Simulation summary

C3H12Li2N6O7S in C2/c, (001) surface, ending in half a plane of H over half a plane of H, HON, H, N, Li, H2O, C3O3N2S, H2O, Li, N, H, HON and 2 H, from the bulk band edges; hybrid DFT (HSE06); ionization potential: 7.05 eV
cubic dysprosia, B_{O}; hybrid DFT (HSE06) (remark: further charges may be stable); photoluminescence linewidth at 300 K for recombination of a valence-band hole with the defect in charge state +2: 0.61 eV
BeSiAsP in I2_12_12_1, Al_{Si}; r2SCAN with HSE06 band edges; acceptor ionization energy (0/-1): 0.07 eV; charge-state transition level (0/-1) under the CBM: 1.46 eV
Gd4B3C4 in P2/m, (11-1) surface, ending in GdBC over Gd2BC2; DFT (r2SCAN); displacement of surface carbon atoms away from the middle of the slab: -0.06 angstrom; displacement of surface gadolinium atoms away from the middle of the slab: -0.10 angstrom; displacement of surface boron atoms away from the middle of the slab: -0.07 angstrom
wurtzite-derived Mg2PN3, (100) surface, outermost layer Mg, subsurface N; DFT (r2SCAN); E_surf: 1.52 J m-2
Mg4TeSe2S in P-4m2, V_{Te}[0], at the Te-rich extreme; r2SCAN+rVV10; unrelaxed formation energy E_f: 4.34 eV; variation of the total magnetic moment: 0.0 μ_B
W3B2 in P4/mbm, (100) surface, outermost layer W, subsurface B; DFT (r2SCAN); displacement of surface tungsten atoms away from the middle of the slab: -0.21 angstrom
HfZrO4 in Pc, Ta on Hf's site next to a vacancy of Zr, an ordered alloy; DFT (r2SCAN) (remark: Ta_Hf–v_Zr(+1) can rearrange into a lower defect; the host may rearrange around Ta_Hf–v_Zr(+1); Ta_Hf–v_Zr can rearrange into a lower defect; v_Zr(0) can rearrange into a lower defect; the host may rearrange around v_Zr(0); v_Zr can rearrange into a lower defect); binding energy Eb (positive = bound) for Ta_{Hf}[+1] + V_{Zr}[0] ⇌ (Ta_{Hf}–V_{Zr})[+1]: 0.30 eV